[ωB97M-V//ωB97X-D3(BJ)] the gas-phase protolysis Al(CH3)2Cl + CH3C(O)OH → Al(CH3C(O)O)(CH3)Cl + CH4: molar reaction enthalpy ΔrH at T = 298 K = -213.8 kJ mol⁻¹, Gibbs free energy change for the reaction at 100 °C and 1 bar = -195.3 kJ mol⁻¹, Gibbs free energy change for the reaction at 200 °C and 1 bar = -190.4 kJ mol⁻¹, Gibbs free energy change for the reaction at 300 °C and 1 bar = -185.5 kJ mol⁻¹, Gibbs free energy change for the reaction at 400 °C and 1 bar = -180.5 kJ mol⁻¹
[r2SCAN] amorphous In2O3, In atom (neighbours O at 2.07, 2.09, 2.17, 2.18 and 2.30 Å; nearest metal In at 3.14 Å; 5.12 Å from the defect) at an O vacancy with one H 3.3 Å away (charge 0; as H on metal; the missing O was bonded to 3 In; the metals nearest to the vacant site are In at 1.6 Å, In at 2.1 Å, In at 2.4 Å, In at 3.1 Å and In at 3.8 Å) (remark: a learned potential made the glass; this form is never the stable one in HSE06): local s spin magnetization inside the PAW sphere = 0.004 electrons, p-projected spin density integrated over the atomic PAW sphere = 0.002 electrons, d contribution to the atomic spin moment inside the PAW sphere = 0.001 electrons
[r2SCAN+rVV10 on rev-vdW-DF2 geometries] pristine (101) face of TiO2 in the anatase structure, ordered monolayer of the phosphonic acid C6H6F9O3P (R-PO(OH)2 → RPO3H* + H*, R = 1H,1H,2H,2H-perfluorohexyl, H* on a surface anion), 3.45 molecules per nm², 2 per cell (remark: this kind of calculation missed its lab check; such changes were mostly too negative): WF shift vs. uncoated substrate (flat-band vacuum-level step) = 0.51 eV
[HISS] Ge dangling bond (backed by two Si and one Ge) with added NH2 near the interface of SiO2 on relaxed Si0.5Ge0.5(001), 0.9 Å into the Si0.5Ge0.5 from interface 1 (remark: one site in one model; the site was built around H, so may be tight; a lower structure may be missing; not checked against measurements): NH2-radical binding energy (bound if >0), q = 0 before and after binding = 3.17 eV, binding energy relative to an isolated NH2 radical (positive if bound), EF at the middle of the Si0.5Ge0.5 gap = 3.17 eV, NH2 removal energy to a free NH2 radical with EF at the Si0.5Ge0.5 conduction-band minimum = 2.59 eV
[ωB97X-D3(BJ)] activated complex through which Co(CH2CHCH2)(CO)3 and SiCl4 exchange ligands in the gas phase to form CoCl(CO)3 and SiCl3CH2CHCH2, triplet path, step 2 of 2: absolute frequency of the imaginary mode = 56 1/cm, r_Co–Cl (extra reactant–reactant bond) = 2.79 angstrom, Mayer bond order for the additional inter-reactant Co-Cl bond = 0.25, net Hirshfeld charge on the first reactant moiety = 0.30 e, spin density summed over the first reactant's atoms = 1.90
[r2SCAN+rVV10] adsorbate-free Cu(111), C atom (in C4H12N2Ti; bonded to 3 H and N; C-N 1.44 Å; one of 3 alike) of the adsorbed product of the step Ti(NMe2)3* → Ti(NMe2)2* + NMe2* (earlier: Ti(NMe2)4 dissociates at its bond to NMe2), coverage 1.14 per nm² (remark: the product may have lower forms): distance from C to its nearest bonded H neighbour = 1.09 angstrom, largest bond length d(C–H) = 1.10 angstrom, height above the topmost non-hydrogen atom of the adsorbate-free surface = 3.3 angstrom
[r2SCAN] rhodium aluminide [Pm-3m], vacancy-mediated Na diffusion, on Rh's site, paired with a vacancy of Rh (remark: this method missed its lab check; an upper bound): activation energy of diffusion at a fixed vacancy concentration = 3.43 eV
[LC-ωPBE-D3(BJ)/SMD//B3LYP-D4] neutral Hf–O bond hydrolysis in Hf(OH)3–OHf(OH)3 (HfO2 cluster model) in water, 4 further explicit waters, in pure water, hydrolysis (remark: this method missed its lab check; the change with temperature is unreliable; the metal has fewer neighbors than in many solids, so may react far more easily than its film; the metal may hold too few waters; ωB97M-V's barriers on metals are below measured ones; forms with a further bridge, which can be much lower, were left out): log10(k_Eyring/s⁻¹) per bond at 80 °C in pure water = 3.9, log10(k_Eyring/s⁻¹) per bond at 160 °C in pure water = 5.5
[ωB97X-D3(BJ)] the reactant complex of the gas-phase oxidative addition Ir(C2H4)(acac) + CH3CH2I → Ir(C2H4)(C2H5)(acac)I, singlet; acac: acetylacetonate: C–I distance (bond broken in the reaction) = 2.13 angstrom, Mayer bond order of the C–I bond broken in the reaction = 1.00, d(Ir–C) for the bond formed by the reaction = 3.58 angstrom, Ir-C Mayer bond order (bond formed by the reaction) = 0.00, d(Ir–I) for the bond formed by the reaction = 2.54 angstrom, Ir-I Mayer bond order (bond formed by the reaction) = 0.69
[LAK on r2SCAN geometries] a-In–Ga–Zn–O with cation ratio In:Ga:Zn = 1:4:1, O atom (bonded to 2 Ga and 1 Zn; 3.35 Å from the defect) at an O vacancy (charge 0; the missing O was bonded to 1 In, 2 Ga and 1 Zn; nearest metals Ga at 1.5 Å, Zn at 1.7 Å, Ga at 2.3 Å, In at 2.3 Å and Ga at 3.5 Å) (remark: such values missed their lab check; a learned potential made the glass): ¹⁷O C_Q = 4.00 MHz
[r2SCAN] amorphous In-Ga oxide (In:Ga = 2:1), O atom (bonded to 2 In and 2 Ga; 3.42 Å from the defect) at interstitial H (charge -1; as a hydroxyl; nearest metals In at 2.4 Å, In at 2.5 Å, In at 2.5 Å, In at 2.9 Å and Ga at 3.2 Å) (remark: not checked against measurements; a learned potential made the glass; it may ionize in a larger cell; metals trap two of the electrons, and in HSE06 such forms are almost never as stable as charge +1; includes a lasting rearrangement of the glass; without the cell's charged background, about 0.2 eV higher per unit of positive charge; with the core hole its sign may differ): initial-state ΔBE(O 1s) vs. the O mean in the defect-free film = 0.33 eV, defect-induced initial-state shift in the O 1s binding energy of the same atom = -0.05 eV
[r2SCAN+rVV10] hydroxylated α-Al2O3(0001) (15.3 bridging OH/nm²), band of the Hf-O stretch of O bonded to two Al and Hf (mixed with the Al-O stretch of O bonded to two Al and Hf; one mode per cell) at the reacting site after the step O-HfCl3* + H2O → O-HfCl2(OH)* + HCl (earlier: HfCl4 binds at O-H and loses Cl as HCl), 1.4 nm² cell (remark: the product may have lower forms): mean internuclear distance r of the bonds taking part in the stretch = 1.979 angstrom, Cartesian IFC between the bonded atoms in the bond direction = 15.0 eV/Å², relative contribution of the named vibration to the band = 50 %
[PBEsol] single adatom of Co on Al(111) with one quarter of its top-layer sites taken by Mn (remark: the adatom is metastable, as it's lower once it enters or rearranges the surface; the adatom is partly embedded, or the surface buckles under it; functionals disagree on its spin; the added element's arrangement is assumed): distance to the closest Mn atom at the energetically most favorable site = 2.19 angstrom, had at the global-minimum site (zero at the clean surface's outermost atom) = 0.35 angstrom, Bader charge at the most stable site = -2.14 e, abs(ms) of the adatom from Hirshfeld partitioning, lowest-energy adsorption site = 0.14 Bohr magnetons
[HSE06 on r2SCAN geometries] Ga2O3 in the amorphous phase, O atom (bonded to 3 Ga; 2.88 Å from the defect) at an O vacancy (charge +2; the missing O was bonded to 3 Ga; nearest metals Ga at 1.9 Å, Ga at 1.9 Å, Ga at 2.0 Å, Ga at 3.1 Å and Ga at 3.2 Å) (remark: such values missed their lab check; a learned potential made the glass): ¹⁷O C_Q = 5.80 MHz
[HSE06] C-type yttria, Al_Y-H_i associate, charge 0, spin 1/2, on the Y site with 6 O at a mean 2.28 Å, about C1 symmetry, nucleus: O with 4 Y at 2.25 to 2.29 Å, 2.59 Å from the atom with the most spin (remark: this charge is never the stable one): smallest-magnitude principal value of the ¹⁷O hyperfine tensor = -5.32 MHz, ¹⁷O HFC principal value Aii (second largest in magnitude) = -5.36 MHz, ¹⁷O A-tensor eigenvalue of largest magnitude = -24.6 MHz, core-polarisation term of the isotropic ¹⁷O HFCC = 5.24 MHz
[r2SCAN] amorphous In-Ga oxide (In:Ga = 1:5), H atom (of a hydroxyl; nearest O at 0.989 and 1.76 Å; its O has Ga at 1.96 Å (which has 5 O), In at 2.13 Å (6 O)) at interstitial H (charge +1; as a hydroxyl; nearest metals Ga at 2.5 Å, Ga at 2.6 Å, In at 2.7 Å, Ga at 3.2 Å and Ga at 3.4 Å) (remark: such values missed their lab check, which had only other elements; a learned potential made the glass; includes a lasting rearrangement of the glass): ²H quadrupole coupling C_Q (eQV_zz/h) = 0.220 MHz, η (EFG) = 0.12
[HISS] H_i in amorphous InGaZnO4 generated with a cooling rate of 3 K/ps, 168-atom sample no. 1, Fermi level at the conduction band minimum, against ½H2 (remark: a learned potential made the glass; not checked against measurements; includes a lasting rearrangement of the glass): formation energy of a hydroxyl with two nearby trapped electrons at the most stable site in charge state -1 = -0.10 eV
[r2SCAN+rVV10] one Cr atom adsorbed on a freestanding 1H-MoS2 monolayer bearing one upper-surface V_S, at 2% biaxial tension, where it lands from above (remark: this method missed its lab check): vertical displacement from the sheet midplane, upward positive = 2.02 angstrom
[PBEsol on r2SCAN geometries] NiSi2 [Fm-3m], Pt on Si's site, rich limits set by the pure elements or spontaneous vacancies, ignoring other compounds (remark: not checked against measurements; may not be converged with the cell's size): defect formation energy of dissolved Pt, Ni-rich chemical potentials, bulk Pt reference = -1.66 eV, defect formation energy of dissolved Pt, Si-rich chemical potentials, bulk Pt reference = -0.98 eV
[HSE06 (partly with r2SCAN force constants) + T-matrix and Boltzmann transport] C [Fd-3m], W on C's site, charge -1, 1 unpaired electron, no free-carrier scattering (remark: the same calculation in r2SCAN missed its lab check on dopants that give free carriers; leaves out scattering by the defect's spin or reorientation; rough, as it's largely extrapolated to long waves; rough, as its electronic state depends on the k-points; the force constants are rough): κ_lat(300 K) at a defect concentration of 1×10²¹ cm⁻³ = 80.1 W/m·K
[r2SCAN ΔSCF on HSE06 geometries] SiO2 on (111)-oriented Si, O atom (bonded to 2 Si at 1.59 to 1.78 Å with an angle of 120°; 2.3 Å from the defect's centre; 5.8 Å into the amorphous SiO2 from the other interface) at interstitial H (charge -1; 6.0 Å into the amorphous SiO2 from the interface) in a stack (remark: atoms' shifts narrowly missed their lab check; one small model of the interface): O 1s CLS vs. mean BE inside defect-free a-SiO2 = -2.51 eV
[HISS] H at an O vacancy near the interface of SiO2 with Si-strained Si0.75Ge0.25(001), 0.3 Å into the Si0.75Ge0.25 from interface 1 (remark: one site in one model; not checked against measurements): final-minus-initial energy of the passivation reaction, exchanging atoms with molecular H2, at EF = Ev + Eg/2 of Si0.75Ge0.25 = 0.38 eV
[rev-vdW-DF2 on r2SCAN+rVV10 geometries] amorphous ZnSnO3, reaction Zn-O + HF → Zn-F + H-O of one molecule with one Zn-O bond, at one 2.07 Å bond picked for a low transition state, with the attacked Zn bonded to 4 O, and the leaving O to 3 Zn and 1 Sn at angles of 97°, 111° and 125° to the bond (remark: the same calculation in r2SCAN+rVV10 missed its lab check on reaction energies; a learned potential made the glass; other bonds change too; the search is unsure in glasses with a metal; the molecule falls apart with no barrier; includes a lasting rearrangement of the glass): reaction energy ΔE referenced to the isolated molecule and the bare glass, negative if favorable = -0.31 eV
[r2SCAN+rVV10 with PBEsol's Born charges and ε∞] rock-salt MgO with 4 Cd for Mg in 16 formula units, one quasi-random cell, stress-free, space group P1, pseudocubic axes a ≤ b ≤ c, single domain at 0 K and fixed strain (remark: not checked against measurements; r2SCAN+rVV10 misses the rise in permittivity seen in real (Be,Mg)O films): differential permittivity along c averaged over fields from −1 to +1 MV/cm = 15.0, polarization change ΔP along c under an applied field of 1 MV/cm = 1.24 μC cm⁻², dielectric energy density at an applied field of 1 MV/cm in the c direction = 0.62 J/cm³
[transition-state theory on r2SCAN+rVV10] amorphous SiO2 with 4.1 F/nm², etch step (*O)2SiF2 + CF3(g) → (*O)SiF2(CF3) + *O• (CF3• breaking the Si-O back bond, from the Si side; once the site has reacted with 1 HF), at a site where one Si atom starts bonded to F at 1.56, F at 1.57, O at 1.60, O at 1.60 Å, 1.45 nm² cell (remark: this method missed its lab check on barriers; one patch of a glass that a learned potential made; one site of one small amorphous model; semilocal DFT tends to lower or remove radicals' barriers; the surface is metastable, as it has a lower form): log10 of the pseudo-first-order rate constant in s⁻¹ per free site, from the gas at 1 Torr and 25 °C = -37.7, log10 of the pseudo-first-order rate constant in s⁻¹ per free site, from the gas at 1 Torr and 250 °C = -20.7, log10 of the pseudo-first-order rate constant in s⁻¹ per free site, from the gas at 1 Torr and 600 °C = -11.4, log10 k (k in s⁻¹) at 25 °C, starting from the adsorbed state = -31.3, log10 k (k in s⁻¹) at 250 °C, starting from the adsorbed state = -12.8, log10 k (k in s⁻¹) at 600 °C, starting from the adsorbed state = -3.0
[HSE06 on r2SCAN geometries] MgZnO2:Mo (space group Pmc2₁) with Mo substituting 6.25% of Zn, [Mo_Zn] = 1.3×10²¹ cm⁻³, ordered alloy, periodic array of neutral dopants, at the undoped r2SCAN lattice, site symmetry 1, no spin-orbit coupling (remark: not checked against measurements; another form is close in energy, and other methods may prefer it): total spin moment per impurity = 4 Bohr magnetons, μ(Mo) = 2.84 Bohr magnetons, mag. moment on the atoms bonded to Mo = 0.26 Bohr magnetons
[HSE06] Mg1 Se4 Zn3 [P-43m], Ge_Zn, an ordered alloy: shortest Ge–Se bond length, q = +2 = 2.40 angstrom, off-centre displacement of the Ge atom at charge +2 = 0.02 angstrom, shortest Ge–Se bond length, q = +1 = 2.53 angstrom, off-centre displacement of the Ge atom at charge +1 = 0.00 angstrom, shortest Ge–Se bond length, q = 0 = 2.67 angstrom, off-centre displacement of the Ge atom at charge 0 = 0.02 angstrom
[HSE06] V_O with added N near the a-SiO2/a-InGaZnO4 interface, 5.6 Å into the amorphous SiO2 from interface 1 (remark: one site in one model): integrated spin density in charge state +2 = 1 Bohr magnetons, shortest bond distance from the N atom, to a neighbouring O, charge state +2 = 1.413 angstrom, q_IAO(N), charge state +2 = -0.29 e, peak single-atom spin from Hirshfeld population analysis, on N, in the +2 charge state = 0.76 Bohr magnetons
[r2SCAN ΔSCF on r2SCAN+rVV10 geometries] bare, unpassivated (100) TiN, C atom (in C9H17N2Zr; bonded to H, 2 C and Zr; one of 5 alike) of the adsorbed product of the step ZrCp(NMe2)3 → Zr(C5H5)(NMe2)2* + NMe2*, coverage 0.86 per nm² (remark: not checked against measurements; the program warned about the relaxation's electronic state; the product may have lower forms): core-level C 1s binding-energy shift (relative to C bonded to H, 2 C and Zr in gaseous ZrCp(NMe2)3, after adding the adsorbate-free surface's work function) = -1.89 eV, initial-state part of the C 1s shift (relative to C bonded to H, 2 C and Zr in gaseous ZrCp(NMe2)3, after adding the adsorbate-free surface's work function) = 0.38 eV, final-state (screening) part of the C 1s shift (relative to C bonded to H, 2 C and Zr in gaseous ZrCp(NMe2)3, after adding the adsorbate-free surface's work function) = -2.27 eV
[HSE06] zinc blende gallium(III) phosphide, Zr_Ga, charge -1, spin 1, about Td symmetry, nucleus: P with 4 Ga at 2.35 to 2.36 Å, 5.98 Å from the atom with the most spin, mean of 12 alike (remark: the isotropic part lacks core polarization): A_iso(³¹P) = 7.66 MHz, anisotropic part of the ³¹P hyperfine tensor, (A∥ − a_iso)/2 = 0.70 MHz
[r2SCAN] amorphous In-Ga-Zn oxide (In:Ga:Zn = 4:1:1), O atom (bonded to 3 In; 3.81 Å from the defect) at interstitial H (charge -1; as H on metal; nearest metals In at 1.8 Å, In at 2.1 Å, Zn at 3.0 Å, In at 3.1 Å and In at 3.4 Å) (remark: not checked against measurements; a learned potential made the glass; usually not the lowest form at this charge; without the cell's charged background, about 0.2 eV higher per unit of positive charge; with the core hole its sign may differ): initial-state ΔBE(O 1s) vs. the O mean in the defect-free film = -0.20 eV, defect-induced initial-state shift in the O 1s binding energy of the same atom = -0.02 eV
[PBE0-D3(BJ)/SMD//B3LYP-D4] acid attack by aqueous H3O⁺ on the silicon nitride model cluster SiF3-NHSiF3 with hydrolysis of its Si–N bond, 3 further explicit waters, etchant at 1 mol/L, associative path (remark: this method missed its lab check; probably too high, as the hydronium must stay beside the bond; ωB97M-V's Si-N barriers are far below those from measured etch rates): activation free energy at 25 °C (largest rise from the reactants or any earlier minimum) = 46.4 kJ mol⁻¹, log10 of the per-bond transition state theory rate in s⁻¹ at 25 °C in 1 M etchant = 4.7